First-principles data

Calculations on a vacant nitrogen site neighboring silicon-site carbon in β-N4Si3 (No. 176) (lowest-energy configuration for each charge state) with hybrid DFT (HSE06) (remark: the supercell may bias an open shell's anisotropy; not checked against measurements) yield a slope of the defect formation energy versus biaxial strain in the (001) plane (tensile positive) for charge state 0 of 172 meV/%, a strain sensitivity of the defect formation energy under [100] uniaxial tensile stress, signed minimum over orientations (q = 0) of -53 meV/% and a maximum ∂E_form/∂ε over orientations, uniaxial tension along [100] with lateral relaxation, charge state 0 of 212 meV/%.